Computed values

* W2MoGeC4 (P3m1), on the lattice of W2MoSiC4: PBEsol (remark: without LO-TO splitting) highest optical phonon frequency at Γ 771 1/cm
* Cu2HgGeS2Te2 (C2), +2% biaxial strain in the (010) plane, other dimensions held: PET-OMat-S (machine-learned potential) (remark: without LO-TO splitting) highest optical phonon frequency at Γ 287 1/cm